DFT results

When the (001) surface of K2CdSnS4 (I-42m) (16.8 Å film) is calculated with HSE06, the surface energy is 0.77 J/m².
When a neutral Zn vacancy (13-fold site) in BaLa2Zn3 (P4/mmm) (24-atom cell, from the pure elements) is calculated with WC (remark: doubtful: it includes the strain energy of another functional's geometry), the E_form is 0.96 eV.
When substitutional vanadium on the Mn site in MnPd5S (P4/mmm) (1 in 4) is calculated with r2SCAN, the energy of substitution is 0.66 eV.
We ran r2SCAN+D3(BJ)-ATM on La6NbO12 (R-3) and found that its enthalpy of formation is -3.51 eV per atom.
We ran HSE06 on a neutral Ru vacancy in K2RuF2Cl4 (C2/m) (36-atom cell) (remark: doubtful) and found that its calculated widest gap in the density of states around E_F is 0.691 eV.
We ran LDA on substitutional Si on the As site (SiAs) in In3Ga2P4As (I-4m2) (1 in 5) (remark: doubtful) and found that its total magnetization of the cell is 0.052 μB and its highest spin magnetic moment among all atomic sites is 0.004 μB.
When the (110) surface of Cs2ScAgF6 (Fm-3m) (6.3 Å film) is calculated with PET-MAD-S 1.6 (machine-learned potential), the surface energy is 0.39 J/m².
When CaIn2Ge2 (P-3m1) is calculated with r2SCAN, the enthalpy of formation is -0.37 eV per atom.